First-principles data

r²SCAN gives Mg2CdZnSe4 [I-42m] a powder SHG coefficient of 9.02 pm/V, a largest second-harmonic generation d coefficient for all-parallel polarisations of 12.3 pm/V and a Miller's ratio of 0.121 pm/V.

r²SCAN predicts that TeO2 [Pmc2_1] has a powder SHG coefficient of 9.42 pm/V, a largest second-harmonic generation d coefficient for all-parallel polarisations of 15.3 pm/V and a Miller's ratio of 0.174 pm/V.

r²SCAN predicts that RhSF [P3m1] has a powder SHG coefficient of 47.7 pm/V, a largest second-harmonic generation d coefficient for all-parallel polarisations of 72.5 pm/V and a Miller's ratio of 0.102 pm/V.

r²SCAN gives CdSiAsP [Cc] a powder SHG coefficient of 81.5 pm/V, a largest second-harmonic generation d coefficient for all-parallel polarisations of 115 pm/V and a Miller's ratio of 0.097 pm/V.

r²SCAN gives Cd5(BO3)3F [Cm] a powder SHG coefficient of 1.99 pm/V, a largest second-harmonic generation d coefficient for all-parallel polarisations of 3.15 pm/V and a Miller's ratio of 0.140 pm/V.

r²SCAN gives TlZnPO4 [P2_1] a powder SHG coefficient of 1.27 pm/V, a largest second-harmonic generation d coefficient for all-parallel polarisations of 2.62 pm/V and a Miller's ratio of 0.108 pm/V.

r²SCAN gives In4AsP3 [Amm2] a powder SHG coefficient of 80.8 pm/V, a largest second-harmonic generation d coefficient for all-parallel polarisations of 111 pm/V and a Miller's ratio of 0.102 pm/V.

r²SCAN predicts that AgAlTeSe [Cc] has a powder SHG coefficient of 23.8 pm/V, a largest second-harmonic generation d coefficient for all-parallel polarisations of 42.9 pm/V and a Miller's ratio of 0.115 pm/V.

r2SCAN+rVV10 predicts that CdTe [P6_422] has a powder SHG coefficient of 0.00 pm/V and a largest second-harmonic generation d coefficient for all-parallel polarisations of 0.00 pm/V.

r²SCAN predicts that CsCa(CO3)F [P-62m] has a powder SHG coefficient of 0.94 pm/V, a largest second-harmonic generation d coefficient for all-parallel polarisations of 1.36 pm/V and a Miller's ratio of 0.280 pm/V.

r²SCAN predicts that Li5BiO5 [C2/m] has a powder SHG coefficient of 0.00 pm/V and a largest second-harmonic generation d coefficient for all-parallel polarisations of 0.00 pm/V.

r²SCAN gives BOF [Cm] a powder SHG coefficient of 0.79 pm/V, a largest second-harmonic generation d coefficient for all-parallel polarisations of 1.24 pm/V and a Miller's ratio of 0.591 pm/V.

r²SCAN predicts that RbCu2VS4 [Ama2] has a powder SHG coefficient of 7.86 pm/V, a largest second-harmonic generation d coefficient for all-parallel polarisations of 12.8 pm/V and a Miller's ratio of 0.092 pm/V.

r²SCAN predicts that DyAl3Cl12 [P3_112] has a powder SHG coefficient of 0.11 pm/V, a largest second-harmonic generation d coefficient for all-parallel polarisations of 0.16 pm/V and a Miller's ratio of 0.034 pm/V.

r²SCAN gives WMo2S6 [P-6m2] a powder SHG coefficient of 4.60 pm/V, a largest second-harmonic generation d coefficient for all-parallel polarisations of 6.67 pm/V and a Miller's ratio of 0.005 pm/V.

r²SCAN gives Bi2OSF2 [Pmc2_1] a powder SHG coefficient of 7.78 pm/V, a largest second-harmonic generation d coefficient for all-parallel polarisations of 15.6 pm/V and a Miller's ratio of 0.067 pm/V.